At the HSE06+BSE level, AlGaN₂ (space group R3m) (+1% uniaxial deformation along [11-20]) shows a BSE refractive index at 589 nm of 2.386.
According to G0W0+BSE, SrGaH5 (space group P21) has a BSE refractive index at 589 nm of 2.091.
According to HSE06+BSE, Al₄CO₄ (space group Cmc2₁) (ε_biax = +0.5% in the (001) plane) has a BSE refractive index at 589 nm of 1.907. Experimentally, unstrained Al4CO4 (orthorhombic) has a refractive index of 1.985 (at 589 nm, least principal value).
According to HSE06+BSE, La₂MgO₆Si (space group R-3) (using the MgY₂SiO₆ cell parameters) has a BSE refractive index at 589 nm of 2.150.
According to G0W0+BSE, BiI₂O₂Y (space group P4mm) (ε_biax = +2% in the (001) plane) has a BSE refractive index at 589 nm of 2.551.
According to HSE06+BSE, GeIn₂MgO₆ (space group R-3) (using the MgLa₂GeO₆ cell parameters) has a BSE refractive index at 589 nm of 2.199.
At the HSE06+BSE level, baddeleyite-type HfO₂ (under +1.5% shear between [100] and [010]) shows a BSE refractive index at 589 nm of 2.219. Experimentally, HfO2 (monoclinic, P21/c) has a refractive index of 1.88 (film, at 630 nm, sputtered 120 min, 410 nm thick, spectrophotometry).
According to HSE06+BSE, AlInS₆Zn₃ (space group R3) has a BSE refractive index at 589 nm of 2.541.
At the HSE06+BSE level, Mg₂O₄Sn (space group Pbam) (using the Cd₂SnO₄ cell parameters) shows a BSE refractive index at 589 nm of 2.011.
According to HSE06+BSE, Al₂InN₃ (space group Imm2) (ε_biax = +1.2% in the (001) plane) has a BSE refractive index at 589 nm of 2.389.
According to HSE06+BSE, Ca₂GeO₄ (space group Fddd) has a BSE refractive index at 589 nm of 1.849.
At the HSE06+BSE level, NNbO₂Pb (space group I4cm) shows a BSE refractive index at 589 nm of 2.853.
At the HSE06+BSE level, O₂Sn (space group P3₂21) shows a BSE refractive index at 589 nm of 2.096. In experiments on O2Sn (cassiterite, P42/mnm), the refractive index is 2.04 (single crystal, at 589 nm, mean of the principal indices).
According to G0W0+BSE, BN (space group P6₃/mmc) (NiAs-type starting geometry) has a BSE refractive index at 589 nm of 2.959. Experiment gives BN (zincblende, F-43m) a refractive index of 2.117 (nominally at 540-590 nm).
According to HSE06+BSE, LuNaO₂ (space group I4₁/amd) has a BSE refractive index at 589 nm of 2.011.
According to G0W0+BSE, Ba₂Br₆KNa (space group R3) has a BSE refractive index at 589 nm of 1.740.